r²SCAN gives hexagonal AlCu(11-20) (P-6m2) (8.3 Å thin film) a mean distance to the nearest neighbour of 2.480 Å, a distance between the film's outermost nuclei of 6.941 Å and a shortest distance between two atoms of 2.460 Å.
PBE+D3(BJ) predicts that a two-dimensional (2D) nanosheet of hexagonal WSTe (P6_3mc) (2L) has a mean distance to the nearest neighbour of 2.525 Å, a height between the outermost atoms of 9.891 Å and a mean spacing of the layers of 6.481 Å.
PBEsol predicts that hexagonal Sc2CO(11-20) (P-6m2) (3.8 Å thin film) has a mean distance to the nearest neighbour of 2.087 Å, a distance between the film's outermost nuclei of 1.898 Å and a shortest distance between two atoms of 2.063 Å.
PBEsol predicts that the (10-10) surface of wurtzite ZnO (P63mc) (11.2 Å film) has a mean distance to the nearest neighbour of 1.917 Å, a distance between the film's outermost nuclei of 9.350 Å and a shortest distance between two atoms of 1.843 Å.
PBEsol predicts that orthorhombic CoFe(100) (Cmmm) (5.6 Å thin film) has a mean distance to the nearest neighbour of 2.333 Å, a distance between the film's outermost nuclei of 4.105 Å and a shortest distance between two atoms of 2.324 Å.
PBE predicts that delafossite PdCoO2(10-10) (5.0 Å thin film) has a mean distance to the nearest neighbour of 1.873 Å, a distance between the film's outermost nuclei of 5.360 Å and a shortest distance between two atoms of 1.783 Å.
PBEsol gives tetragonal CoPtNi(100) (P4/nmm) (5.3 Å thin film) a mean distance to the nearest neighbour of 2.422 Å, a distance between the film's outermost nuclei of 4.864 Å and a shortest distance between two atoms of 2.325 Å.
PBE gives rhombohedral Cs2O(11-20) (R-3m) (8.5 Å thin film) a mean distance to the nearest neighbour of 2.662 Å, a distance between the film's outermost nuclei of 6.865 Å and a shortest distance between two atoms of 2.605 Å.